According to rev-vdW-DF2//r2SCAN+rVV10, the reaction Mo(NtBu)2(NMe2)2 → Mo(NtBu)2(NMe2)* + NMe2* (Mo(NtBu)2(NMe2)2 = bis(tert-butylimido)bis(dimethylamido)molybdenum) at a full inhibitor layer of trimethoxy(propyl)silane (bound by Si(nPr)(OMe)3 → SiC5H13O2* + CH2O* + ½ H2; 2.0 per nm²) on bare Mo(110) (1.54 nm² cell) (remark: not checked against measurements; a product has no bond to the surface, and might desorb; the inhibitors move aside, over an unknown barrier) has an adsorbed-product state energy with respect to the isolated reactants of 0.91 eV.